Simulation summary

| compound | symmetry | case | theory | remark | result |
|---|---|---|---|---|---|
| Ti5Ru3 | - | (110) film, about 9 Å thick | SOGGA | - | work function Φ 4.34 eV |
| chalcopyrite ZnGeSb2 | - | neutral zinc-site vacancy (VZn), 32-atom supercell, referenced to the pure elements | LDA | - | defect formation energy 1.12 eV |
| Sr3Ni4Sb4 | I-42m | - | MS0 | - | D(E) averaged from about 0.4 eV below to about 0.4 eV above EF 0.577 states/eV per atom |
| (110) Pd2AuCu3 surface | P4/mmm | 4.3 Å thick film | r2SCAN | - | D(E) averaged from about 0.2 eV below to about 0.2 eV above EF 0.375 states/eV per atom |
| TiMo3Se2Te6 | P3m1 | - | BEEF-vdW | - | D(E) averaged from about 0.4 eV below to about 0.4 eV above EF 0.296 states/eV per atom |
| AgTeF6 | Fm-3m | neutral fluorine-site vacancy (VF), 32-atom supercell, referenced to the pure elements | LDA | doubtful: it includes the strain energy of another functional's geometry | defect formation energy 2.39 eV |
| Pt2Pd8Bi | C2/m | - | PBEsol | - | compression modulus 198 GPa |
| Hf2CoCuGe2 | P3m1 | (11-20) surface, 6.1 Å film | PBEsol | - | surface energy 2.22 J/m² |
| (10-10) Hf6CuAs2 surface | P-62m | 19.0 Å thick film | r2SCAN | - | D(E) averaged from about 0.2 eV below to about 0.2 eV above EF 0.749 states/eV per atom |
| NbV3O8 | Pm | - | HSE06 | doubtful: it includes the strain energy of another functional's geometry | E_mix (ref. VO2 and NbO2, both Pnma) -99.36 meV atom⁻¹ |
| Y2ScGa2 | P4/mbm | neutral gallium-site vacancy (VGa), 30-atom supercell, referenced to the pure elements | PBEsol | - | defect formation energy 2.18 eV |
| Zr3NbBi | - | (001)-oriented film, thickness: approx. 11 Å, indexing: ordered cell, substitution: Sb for outermost Bi | HSE06 | - | D(E) averaged from about 0.2 eV below to about 0.2 eV above EF 1.005 states/eV per atom |
| BaRu2O6 | Pbam | - | r2SCAN | - | lattice constant a 6.053 Å; cell parameter along the b axis 10.14 Å; c 3.765 Å; density ρ 6.261 g cm⁻³; average nearest-neighbour interatomic distance 1.997 Å; minimum distance between any two atoms 1.883 Å |
| Au7Ag5 | C2/m | palladium replacing silver (PdAg) (next to 5 Ag and 7 Au), 1/15 substitution | r2SCAN | doubtful | substitutional energy -0.18 eV |
| (010) Ti3VC2N2 surface | C2/m | 7.5 Å thick film | HSE06 | doubtful: the average over energy may be far from the value at the Fermi level itself, and can even change the other way | D(E) averaged from about 0.2 eV below to about 0.2 eV above EF 0.349 states/eV per atom |
| MoPt4 | I4/mmm | - | HSE06 | doubtful: it includes the strain energy of another functional's geometry | E_form -0.23 eV atom⁻¹ |
| (001) Hf2Ni3Cu4 surface | C2/m | 18.1 Å thick film | vdW-DF-C09 | doubtful: it includes the strain energy of another functional's geometry | surface energy 2.27 J/m² |
| Ag7Sn | Fm-3m | neutral carbon at an interstitial site (C_i), 32-atom supercell, Ag-rich conditions | PET-OMAD-S (machine-learned potential) | - | defect formation energy 3.98 eV |
| BaH2Sn2O4 | P2_1/m | lanthanum replacing barium (LaBa), 1/4 substitution | PBEsol | - | calculated maximum gap around the Fermi energy 1.646 eV; calculated energy of the lowest unoccupied state relative to the highest occupied state 0.000 eV |
| Rb2PdPtO4 | Amm2 | - | SevenNet-l3i5 (machine-learned potential) | - | lowest zone-center optical phonon frequency (negative if imaginary) 48.64 1/cm |
| rhombohedral molybdenum diboride | - | vanadium replacing molybdenum, 1/8 substitution | r2SCAN | - | lattice constant a 3.004 Å; c 20.78 Å; doped-site bond distance d_avg, averaged over the 10 nearest neighbours 2.303 Å; ΔV/V (per-atom volumes) -1.060 % |
| scheelite calcium tungstate | - | bismuth replacing calcium (BiCa), dopant: Bi, 12.5% | LDA | - | total spin magnetic moment of the cell 1.004 μB; maximum spin magnetic moment on a single atom 0.248 μB |
| WTiMo2Te8 | P-6m2 | - | optB86b-vdW | - | D(E) averaged from about 0.4 eV below to about 0.4 eV above EF 0.306 states/eV per atom |
| HfNbCS | P-6m2 | titanium replacing niobium (TiNb), 1/8 substitution | MACE-MPA-0 (machine-learned potential) | - | substitutional energy -0.87 eV |